Calculated properties

formula, symmetry, case, functional, result
NiRe2O8, P-3m1, "Mo substituting for Re, 1 in 6", r²SCAN+rVV10, unit cell dimension a 5.628 Å; lattice constant c 5.962 Å; average bond length at the dopant site (4 nearest neighbors) 1.765 Å; ΔV_atom/V_atom -0.799 %
Hf5ZrCo4, P4/mmm, "Mn substituting for Co (14-fold site), 1 in 16", DFT (PBEsol), unit cell dimension a 3.139 Å; lattice constant c 16.59 Å; average bond length at the dopant site (14 nearest neighbors) 2.877 Å; ΔV_atom/V_atom -0.190 %